First-principles data

compound, space group, case, theory, remark, ²⁹Si isotropic hyperfine coupling constant [MHz], axial component b of the ²⁹Si hyperfine tensor (A∥ = a + 2b) [MHz]
4H-SiC, P63mc, "Re on Si's site, 4H polytype, charge +1, spin 1, on the quasi-cubic site of Si, about C3v symmetry, nucleus: Si with 4 C at 1.88 to 1.90 Å, 3.16 Å from the atom with the most spin, mean of 9 alike", PBEsol on HSE06 geometries, the isotropic part lacks core polarization, -26.7, -2.24
diamond cubic Si, Fd-3m, "Ga on Si's site next to S on Si's site, charge 0, spin 1/2, about C3v symmetry, nucleus: Si with 4 Si at 2.35 to 2.36 Å, 3.86 Å from the atom with the most spin, mean of 3 alike", HSE, probably depends on the cell's size; the isotropic part lacks core polarization, -10.8, -0.63